Calculated properties

1. zavaritskite (BiOF) in P4/nmm, no. 129: HSE06 calculated band-gap energy 4.53 eV [expt.: band gap 3.6 eV (matlockite (PbFCl) type)]
2. cubic FeAl$_{6}$Ge$_{4}$S$_{12}$ in I-43m, no. 217: r2SCAN+rVV10 modulus of elasticity in shear 26 GPa, E-modulus 69 GPa
3. tetragonal sodium magnesium tin arsenide Na$_{2}$Mg$_{7}$Sn$_{2}$As$_{8}$ in P-4m2, no. 115: r2SCAN+rVV10 volume per atom 24.8 Å^3/atom
4. Rh2O3(II)-type Cr$_{2}$O$_{3}$: r2SCAN ρ 5.40 g cm⁻³, E$_{compound}$ − E$_{competing}$ phases 54 meV/atom, crystal binding energy relative to isolated atoms 5.48 eV per atom [expt.: Cr2O3 (R-3c): cohesive energy 5.54 eV per atom (heats of formation); Cr2O3 (corundum, R-3c): density 5.21 g/cm³]
5. monoclinic Pb$_{2}$BeSi$_{2}$O$_{7}$ in C2/c, no. 15: HSE06 calculated minimum direct band gap 4.57 eV
6. trigonal intermetallic NiRu$_{2}$Al$_{3}$ in P-3m1, no. 164: r2SCAN, from the Fermi surface average plasma frequency ω$_{p}$ 5.16 eV
7. BaIrAs2 in P21/m: r2SCAN modulus of elasticity in shear 42 GPa, E-modulus 107 GPa
8. trigonal magnesium zinc selenide Mg$_{8}$ZnSe$_{9}$ in P3m1, no. 156: r2SCAN+rVV10 volume per atom 20.1 Å^3/atom
9. lambda-Ta$_{2}$O$_{5}$: the study of doping limits (r2SCAN, against HSE06's band edges) n-type doping limit below the CBM -0.15 eV
10. tetragonal Sr$_{4}$LaAsSe$_{4}$ in I4/m, no. 87: r2SCAN+rVV10 magnetic moment per atom 0.00 μB per atom
11. orthorhombic cesium copper thorium selenide CsCuThSe$_{3}$ in Cmcm, no. 63: r2SCAN calculated band-gap energy 1.98 eV
12. hexagonal erbium copper oxide ErCuO$_{2}$ in P6$_{3}$/mmc, no. 194: r2SCAN ρ 7.38 g cm⁻³, E$_{compound}$ − E$_{competing}$ phases 25 meV/atom
13. Na6Pt2Te3 in P6/mmm: r2SCAN+rVV10 ρ 4.40 g cm⁻³, crystal binding energy relative to isolated atoms 2.95 eV per atom, DOS at the Fermi level 0.205 per eV per atom
14. orthorhombic cadmium zinc beryllium telluride CdZn$_{2}$BeTe$_{4}$ in Pmn2$_{1}$, no. 31, point defect H$_{\mathrm{i}}$: r2SCAN+rVV10, against HSE06's band edges donor depth below E$_{c}$ 1.69 eV, acceptor ionisation energy (E$_{A}$ − E$_{V}$) 0.85 eV, depth of the defect's deepest level from the nearer band edge 0.85 eV, formation energy of interstitial H⁺ with the Fermi level at the valence band maximum 1.26 eV
15. orthorhombic thallium barium aluminum sulfide TlBa$_{2}$AlS$_{4}$ in Pnma, no. 62: HSE06 calculated minimum direct band gap 3.85 eV, calculated E$_{g}$^SOC 3.51 eV
16. monoclinic BaBiO$_{3}$ in C2/m, no. 12: HSE06 E$_{f}$ -1.78 eV per atom
17. Cr8PaSn8As7O48 in Cmm2: r2SCAN+U (remark: the magnetic order is undecided) magnetic moment per atom 0.00 μB per atom
18. rhombohedral scandium titanium nitride Sc$_{5}$Ti$_{4}$N$_{7}$ in R-3m, no. 166: r2SCAN ρ 4.53 g cm⁻³
19. monoclinic Tl$_{2}$HgCdInTa$_{3}$O$_{14}$ in C2/m, no. 12: r2SCAN high-frequency dielectric constant ε$_{∞}$ (r2SCAN) 6.07
20. hexagonal osmium boride Os$_{2}$B$_{3}$ in P6$_{3}$/mmc, no. 194, single copper impurity atom: r2SCAN enthalpy of dissolution per Cu atom 1.70 eV, copper solution energy E$_{sol}$ at saturation 1.70 eV, misfit volume of Cu -1.4 Å³, enthalpy of solution at saturation relative to that from the pure element 0.00 eV
21. LiMg2AgAs2 in I-42d: r2SCAN+rVV10 calculated band-gap energy 1.11 eV
22. orthorhombic lutetium tungsten oxide Lu$_{2}$W$_{2}$O$_{9}$ in Cmc2$_{1}$, no. 36: r2SCAN K$_{0}$ 120 GPa
23. tetragonal titanium tin oxide TiSn$_{2}$O$_{6}$ in P4$_{2}$/mnm, no. 136: a calculation of effective masses (r2SCAN on HSE06's structure, without spin-orbit coupling) abs(E$_{c}$↑ − E$_{c}$↓) 0.00 eV, energy separation to the next conduction band at the CBM 1.05 eV, smallest energy separation to the next band among states near the valence band maximum 0.33 eV, smallest principal effective mass of holes 1.51 m_0, largest principal effective mass of holes 1.95 m_0, absolute VBM offset between spin channels 0.00 eV
24. monoclinic yttrium cobalt oxide YCoO$_{3}$ in P2$_{1}$/m, no. 11: r2SCAN+U magnetic moment per atom 0.00 μB per atom